DFT results

Within r2SCAN+U, the (001) surface plane of WMo₂O₆ in P4₂/mnm (terminated by Mo over 2 O, from the bulk band edges) is found to have an electron affinity (EA) of 2.17 eV.
Within r2SCAN with HSE06 band edges, a vacant F site in silver hexafluoroantimonate in Ia3̄ is found to have an unpaired electron count at charge +1 of 0.00, an unpaired electron count at charge 0 of 1 and an unpaired electron count at charge -1 of 0.00.
The (100) surface plane of Ba₂Ge in Pnma (terminated by Ba over Ba and 2 Ge) was studied in r2SCAN (remark: The ionisation energy lies outside the usual range, so it may be wrong), where its surface energy γ equals 0.51 J/m².
Within r2SCAN+rVV10, ordered CaI₀.₅Cl₁.₅ in C2/m is found to have a layer exfoliation energy of 8.1 meV/Å², an E_exf of 41 meV per atom, an ionization potential of the 2D sheet of 7.02 eV and an electron affinity of the monolayer of 2.33 eV.
The (101̄0) surface plane of CaAuP in P6₃/mmc (terminated by half a layer of Ca over AuP) was studied in r2SCAN, where its surface relaxation Δz of the outer Ca atoms (relative to the slab center, outward positive) equals -0.44 Å.
The (001) surface plane of Ba₂Pd₄In₃Sn in P4̄m2 (terminated by half a layer of Ba over Pd) was studied in r2SCAN, where its work function φ equals 2.01 eV.
Within r2SCAN, diffusion of interstitial Mn in diamond-cubic carbon (q=+1) is found to have an E_m (3D) of 2.13 eV.
The (101̄0) surface plane of LaMgZn in P6̄2m (terminated by La over Zn) was studied in r2SCAN, where its mean tensile surface stress (τ_11 + τ_22)/2 equals 0.7 N/m.